Simulation summary

Cr1 Na2 Sc1 Se4 (P2/m), cobalt-on-chromium substitution, 1 out of 4 by HSEsol (remark: doubtful: the result may owe much to the strain of another method's geometry) → theoretical maximum gap around the Fermi energy 0.741 eV, theoretical occupied-unoccupied gap 0.741 eV
M'-type lutetium orthotantalate, hafnium-on-lutetium substitution, 1 out of 4 by DD-r²SCANH (remark: doubtful: differences from other cells or methods may come from unequal k-meshes, smearings or other settings) → largest local magnetic moment (spin contribution) 0.452 μ_B
tetragonal antiperovskite Li2HOCl, 2D sheet, 2 monolayers by DFT (LDA) → cleaving energy 1.35 J/m2
HfSSe (C2/c), sheet, 2 layers by r²SCAN+D3(BJ) → hole effective mass (harmonic mean over directions) 0.239 m_e
H4 Lu3 O4 Sc1 Se4 (Cm) by AM05 (remark: doubtful: it includes the strain energy of another functional's geometry) → ΔH_mix relative to LuHOSe (P21/m) and ScHOSe (P21/m) 3.114 meV/atom
Ga5As4Sb (I-4m2), (100) surface, 4.1 Å film by hybrid DFT (HSE06) → ionization potential (IP) 5.21 eV
Ca1 Mg1 Sb1 (I4/mmm) by PET-OMat-S (machine-learned potential) → lowest q = 0 optical phonon frequency ν_opt (minus sign if imaginary) 73.88 cm-1
Cu7 Pd3 (100) (C2/m), d_slab = 6.4 Å by hybrid DFT (HSE06) → theoretical VBM–CBM gap 0.00 eV
Ti4NiAgAl6 (Imm2), neutral Ag-on-Ti antisite (next to 8 Al, 2 Ni and 2 Ti), 24-atom cell, from the pure elements by hybrid DFT (HSE06) (remark: doubtful: it includes the strain energy of another functional's geometry) → E_form 1.87 eV
Co1 Ga2 Ru1 (110) (Fm-3m), d_slab = 10.3 Å by HSE12s → theoretical VBM–CBM gap 0.00 eV
Ga1 Hf2 N1 (P6_3/mmc) by DFT (r2SCAN) → lattice parameter a 3.205 Å, c lattice constant 13.83 Å, density 11.90 g/cm³, ⟨dNN⟩ 2.398 Å, shortest interatomic distance d_min 2.240 Å
Al1 In1 Se2 (001) (C2/c), d_slab = 7.4 Å by DFT (r2SCAN) → theoretical lowest direct band-gap energy E_dir 1.673 eV
ScRhCu4 (F-43m), Lu substituting for Sc, 1 in 4 by rev-vdW-DF2 → D(E) averaged from about 0.4 eV below to about 0.4 eV above EF 0.609 states/eV per atom
Pd1 Zn5 (10-10) (P-62m), d_slab = 16.3 Å by hybrid DFT (HSE06) (remark: doubtful: it includes the strain energy of another functional's geometry) → surface energy σ 0.92 J/m2
α-TiAu, silver-on-gold substitution, x_Ag = 25% by DFT (LDA) → D(E) averaged from about 0.4 eV below to about 0.4 eV above EF 0.592 states/eV per atom
Au1 Ga2 Sc4 Zn1 (R-3m), neutral scandium on the gold site, 32 atoms/cell by DFT (r2SCAN) → average nearest-neighbor outward relaxation at the defect site 0.127 Å, largest displacement of a host atom 0.208 Å